DFT results

## NbWAl6 (C2/m), neutral C interstitial, 24-atom cell
DFT (r2SCAN) results
maximum host-atom displacement: 0.149 Å

## In5P4As (C2/m), neutral O interstitial, 30-atom cell
DFT (r2SCAN) results
maximum host-atom displacement: 0.780 Å

## Sr2MgIr4Sb3 (P-4m2), neutral Mg interstitial, 30-atom cell
DFT (r2SCAN) results
maximum host-atom displacement: 0.831 Å

## ZrTi3V2Si6 (Pm), neutral N interstitial, 24-atom cell
DFT (r2SCAN) results
maximum host-atom displacement: 0.399 Å

## Ta2CN (P-6m2), neutral B interstitial, 32-atom cell
DFT (r2SCAN) results
maximum host-atom displacement: 0.077 Å

## LaPt2Zn2 (P4/mmm), neutral Zn interstitial, 30-atom cell
DFT (r2SCAN) results
maximum host-atom displacement: 1.163 Å

## tribarium silicate (P-43m), neutral point defect He_i, supercell of 36 atoms
DFT (r2SCAN) results
remark: doubtful: the cells may differ in a second way, such as a distortion that only some of them made, so their differences needn't come from the stated change
maximum host-atom displacement: 1.557 Å

## Zr8NO3 (C2/m), neutral point defect C_i, supercell of 36 atoms
DFT (r2SCAN) results
maximum host-atom displacement: 0.152 Å

## calcite-type titanium(III) borate (R-3c), neutral point defect N_i, supercell of 40 atoms
DFT (r2SCAN) results
maximum host-atom displacement: 2.081 Å

## Sn4TaTi (I4/mcm), neutral point defect Sn_i, supercell of 24 atoms
DFT (r2SCAN) results
maximum host-atom displacement: 1.217 Å

## Ga3BP4 (Amm2), neutral P interstitial, 32-atom cell
DFT (r2SCAN) results
maximum host-atom displacement: 1.067 Å

## SrPd3Si (P4/nmm), neutral Pd vacancy (9-fold site), 40-atom cell
DFT (r2SCAN) results
maximum host-atom displacement: 0.274 Å

## Zn4STe3 (Amm2), neutral point defect Te_i, supercell of 32 atoms
hybrid DFT (HSE06) results
maximum host-atom displacement: 1.289 Å

## TiHfSi (Pnma), neutral point defect Ti_i, supercell of 24 atoms
DFT (r2SCAN) results
maximum host-atom displacement: 0.470 Å

## Au3Ag2 (I4/mmm), neutral Ag interstitial, 25-atom cell
DFT (r2SCAN) results
maximum host-atom displacement: 1.161 Å

## Pb4S3Te (Cm), neutral point defect H_i, supercell of 32 atoms
r2SCAN+rVV10 results
maximum host-atom displacement: 0.579 Å

## HfZrC2 (P-3m1), neutral Zr interstitial, 36-atom cell
DFT (r2SCAN) results
maximum host-atom displacement: 0.539 Å

## AuCo2Te4 (I41/amd), neutral point defect H_i, supercell of 28 atoms
DFT (r2SCAN) results
maximum host-atom displacement: 0.157 Å

## BiAuOS (Cmme), neutral point defect H_i, supercell of 32 atoms
DFT-PBEsol results
maximum host-atom displacement: 0.079 Å

## Ga5NAs4 (Imm2), neutral point defect V_Ga (next to 2 N), supercell of 30 atoms
DFT (r2SCAN) results
maximum host-atom displacement: 0.553 Å

## TiZr7N8 (P4/mmm), neutral point defect H_i, supercell of 32 atoms
DFT (r2SCAN) results
maximum host-atom displacement: 0.149 Å

## Pt2PdSrO6 (Cmmm), neutral point defect Cu_i, supercell of 30 atoms
DFT (r2SCAN) results
maximum host-atom displacement: 0.902 Å

## HgCd2MgS4 (Pm), neutral point defect Hg_i, supercell of 32 atoms
DFT (r2SCAN) results
maximum host-atom displacement: 1.555 Å

## Ga2In2Ca (I4/mmm), neutral point defect Ca_i, supercell of 25 atoms
DFT (r2SCAN) results
maximum host-atom displacement: 1.504 Å